revTPSS run on HgZnS2 (R3m), at 6 GPa finished: mean atomic volume = 20.9 Å^3/atom
MACE-MPA-0 (machine-learned potential) run on CoCu3 (R-3m), -1.5% biaxial strain in the (11-20) plane finished: E(ε) − E(0) = 4.260 meV per atom, avg. in-plane stress (+ = tension) = -3.958 GPa
MEAM (force field) run on Fe (Im-3m, cubic), started as Fmmm finished: VRH shear modulus G = 86.20 GPa, Hill Young's modulus EH = 221.9 GPa, elastic modulus C11 = 242.3 GPa, elastic modulus C12 = 139.0 GPa, elastic modulus C44 = 121.5 GPa, E − E_bcc = 0.00 meV per atom; vs experimental value: shear modulus = 80 GPa (average value for common material), Young's modulus = 200 GPa (α), C11 = 242 GPa (bcc α), C12 = 141 GPa (α, single crystal), C44 = 116 GPa (α (ferrite), single crystal)
PW91 run on Al2 Cu1 Pt1 (P2/m, monoclinic), +1.5% biaxial strain in the (001) plane finished: density of states within about 0.2 eV of the Fermi energy = 0.331 states/eV per atom, Fermi-surface average of vF = 7.282 10⁵ m/s
PBE+D3(BJ) run on TiSnSe4 (P3m1), -1% biaxial strain in the (0001) plane finished: lattice strain perpendicular to the (0001) planes = 0.657 %
PBEsol run on ZrHfSi2 (Pmmn), on the lattice of ZrTiSi2 finished: average nearest-neighbor distance = 2.620 angstrom, avg. NN distance at the Hf site (10 neighbors) = 2.800 angstrom
r2SCAN run on LiPd2Sn (Fm-3m) finished: density of states within about 0.2 eV of the Fermi energy = 0.375 states/eV per atom, Fermi-surface average of vF = 9.269 10⁵ m/s, VRH shear modulus G = 25.73 GPa, Hill Young's modulus EH = 72.00 GPa, elastic modulus C11 = 127.6 GPa, elastic modulus C12 = 115.1 GPa
PBEsol run on Au1 Co2 Fe1 Ni4 (Pmm2, orthorhombic), -2% biaxial strain in the (100) plane finished: maximum first-shell bond length around nickel = 2.618 angstrom, lattice strain perpendicular to the (100) planes = 2.349 %